First-principles data

Br3 Li1 Sn1 (space group Cmc2_1), atomically thin sheet, number of layers: 2 by HSE06 → calculated min. direct gap 3.653 eV